B2 YZn (Pm-3m, #221), +2% biaxial strain in the (111) plane, other dimensions held / r²SCAN / density of states N(E) averaged over approximately EF ± 0.2 eV: 0.901 states/eV per atom / average Fermi velocity: 3.925 10⁵ m/s / E_strain: 8.659 meV per atom / avg. in-plane stress (+ = tension): 2.963 GPa
ThRu2 (Fd-3m, #227), -1% biaxial strain in the (001) plane / AM05 (remark: doubtful: the average over energy may be far from the value at the Fermi level itself, and can even change the other way) / density of states N(E) averaged over approximately EF ± 0.2 eV: 1.215 states/eV per atom
ordered Sn0.125Ge0.625Si0.25 (R3m, #160), +1.5% biaxial strain in the (0001) plane, other dimensions held / LDA / density of states N(E) averaged over approximately EF ± 0.2 eV: 0.028 states/eV per atom / E_strain: 5.436 meV per atom / avg. in-plane stress (+ = tension): 2.535 GPa
AuSn2Bi2 (C222, #21), on the lattice of AuSn2Sb2 / GGA-PBEsol / density of states N(E) averaged over approximately EF ± 0.2 eV: 0.475 states/eV per atom
tetranickel nitride (Ni4N) (Pm-3m, #221) / GGA-PBE / density of states N(E) averaged over approximately EF ± 0.2 eV: 1.593 states/eV per atom / spin polarisation of the electronic states near the Fermi level: -49.02 % / highest spin magnetic moment among all atomic sites: 0.671 μ_B
VPtNi (Imm2, #44), +2% uniaxial strain along [100], other dimensions held / LDA / density of states N(E) averaged over approximately EF ± 0.2 eV: 0.847 states/eV per atom / average Fermi velocity: 3.370 10⁵ m/s
CoAl2 (P-3m1, #164) / GGA-PBE / density of states N(E) averaged over approximately EF ± 0.2 eV: 0.581 states/eV per atom / average Fermi velocity: 4.798 10⁵ m/s / spin polarisation of the electronic states near the Fermi level: -11.43 % / highest spin magnetic moment among all atomic sites: 0.647 μ_B
Mn3Cu2O5 (R-3m, #166) / LDA / density of states N(E) averaged over approximately EF ± 0.2 eV: 0.453 states/eV per atom / spin polarisation of the electronic states near the Fermi level: 77.57 % / highest spin magnetic moment among all atomic sites: 4.100 μ_B
Co3NiSi4 (R3, #146), +2.4% uniaxial strain along [0001] / GGA-PBE / density of states N(E) averaged over approximately EF ± 0.2 eV: 0.400 states/eV per atom
Hf5Nb3 (Pm, #6), at 5 GPa / LDA / density of states N(E) averaged over approximately EF ± 0.2 eV: 1.113 states/eV per atom
ReMn5Pt2 (P4/mmm, #123), +3% biaxial strain in the (001) plane / r2SCAN+rVV10 / density of states N(E) averaged over approximately EF ± 0.2 eV: 0.792 states/eV per atom / spin polarisation of the electronic states near the Fermi level: 22.68 % / highest spin magnetic moment among all atomic sites: 3.869 μ_B
L12 NbZn3 / SCAN / density of states N(E) averaged over approximately EF ± 0.2 eV: 0.319 states/eV per atom / average Fermi velocity: 5.820 10⁵ m/s
Cs2AuMnCl6 (P-3m1, #164), at 6 GPa / GGA-PBE / density of states N(E) averaged over approximately EF ± 0.2 eV: 0.344 states/eV per atom / spin polarisation of the electronic states near the Fermi level: 75.84 % / highest spin magnetic moment among all atomic sites: 3.884 μ_B
MoReS6 (P4/m, #83), at 2 GPa / GGA-PBEsol / density of states N(E) averaged over approximately EF ± 0.2 eV: 0.355 states/eV per atom
Ni2InSn (Fm-3m, #225) / GGA-PBEsol / density of states N(E) averaged over approximately EF ± 0.2 eV: 0.317 states/eV per atom / average Fermi velocity: 8.284 10⁵ m/s
CdFePBr, sheet / LDA (remark: not the ground state) / density of states N(E) averaged over approximately EF ± 0.2 eV: 0.516 states/eV per atom / spin polarisation of the electronic states near the Fermi level: -63.14 % / highest spin magnetic moment among all atomic sites: 2.859 μ_B
TiPtTe4 (P2/m, #10), at 2 GPa / PBE+D3(BJ) / density of states N(E) averaged over approximately EF ± 0.2 eV: 0.595 states/eV per atom / spin polarisation of the electronic states near the Fermi level: 15.22 % / highest spin magnetic moment among all atomic sites: 0.151 μ_B
ZrW2Mo (P2/m, #10), +4.5% shear strain between [001] and [010] / RPBE / density of states N(E) averaged over approximately EF ± 0.2 eV: 0.821 states/eV per atom / average Fermi velocity: 4.717 10⁵ m/s / E_strain: 8.166 meV per atom / shear stress τ: 3.296 GPa
Pb3Hg2Te5 (C2/m), -2.4% biaxial strain in the (100) plane / r²SCAN / density of states N(E) averaged over approximately EF ± 0.2 eV: 0.242 states/eV per atom
Ca3In (Fm-3m, #225) / r²SCAN / density of states N(E) averaged over approximately EF ± 0.2 eV: 0.658 states/eV per atom / average Fermi velocity: 4.275 10⁵ m/s
MnZn (Pm-3m, #221) / WC / density of states N(E) averaged over approximately EF ± 0.2 eV: 0.504 states/eV per atom / average Fermi velocity: 3.092 10⁵ m/s / spin polarisation of the electronic states near the Fermi level: -56.55 % / highest spin magnetic moment among all atomic sites: 2.768 μ_B; vs expt.: Mn0.50Zn0.50 (alloy, β1, CsCl type, Pm-3m): ordered moment 3.4 μB (for Mn, canted, total Mn moment, neutron diffraction)
MnFePdPt (Pmm2) / RPBE (remark: not the ground state) / density of states N(E) averaged over approximately EF ± 0.2 eV: 0.770 states/eV per atom / average Fermi velocity: 3.567 10⁵ m/s / spin polarisation of the electronic states near the Fermi level: -59.51 % / highest spin magnetic moment among all atomic sites: 3.830 μ_B
α-diplatinum silicide, +2.4% biaxial strain in the (110) plane, other dimensions held / GGA-PBE / density of states N(E) averaged over approximately EF ± 0.2 eV: 0.262 states/eV per atom / average Fermi velocity: 10.32 10⁵ m/s / E_strain: 25.76 meV per atom / avg. in-plane stress (+ = tension): 10.21 GPa
AuIn2Sn2Sb (R3m, #160), +2.4% biaxial strain in the (0001) plane / rev-vdW-DF2 / density of states N(E) averaged over approximately EF ± 0.2 eV: 0.489 states/eV per atom / avg. in-plane stress (+ = tension): 0.632 GPa
mercury(I) oxide (Hg2O) (Pn-3m, #224) / r2SCAN+D3(BJ) (remark: doubtful) / density of states N(E) averaged over approximately EF ± 0.2 eV: 0.280 states/eV per atom
TiTaRu2 (Fm-3m, #225) / GGA-PBE (remark: doubtful) / density of states N(E) averaged over approximately EF ± 0.2 eV: 0.855 states/eV per atom
SiGe (P2/c) / GGA-PBEsol / density of states N(E) averaged over approximately EF ± 0.2 eV: 0.378 states/eV per atom
CsCl-type TaW / LDA / density of states N(E) averaged over approximately EF ± 0.2 eV: 0.629 states/eV per atom / average Fermi velocity: 7.703 10⁵ m/s / G_VRH: 91.11 GPa / Hill Young's modulus EH: 246.6 GPa / total energy with respect to the Cmmm structure: -34.73 meV per atom / ν_VRH: 0.354
PdAu3Sn (P3m1, #156), -0.75% biaxial strain in the (0001) plane / PW91 / density of states N(E) averaged over approximately EF ± 0.2 eV: 0.432 states/eV per atom
nickel(II) telluride (NiTe), sheet, on the lattice of CuTe / LDA (remark: doubtful) / density of states N(E) averaged over approximately EF ± 0.2 eV: 0.987 states/eV per atom
AgInOS (P3m1, #156), at 4 GPa / r²SCAN / density of states N(E) averaged over approximately EF ± 0.2 eV: 0.388 states/eV per atom / average Fermi velocity: 2.708 10⁵ m/s
IrCuAl2 (P3m1), on the lattice of NiCuAl2 / GGA-PBEsol / density of states N(E) averaged over approximately EF ± 0.2 eV: 0.373 states/eV per atom / average Fermi velocity: 6.773 10⁵ m/s / direction-averaged Drude plasma frequency: 6.813 eV / ωp (basal plane): 6.918 eV / Drude plasma energy ħω_p along the c axis: 6.599 eV / ρ × λ (directional average): 8.807 10⁻¹⁶ Ω m²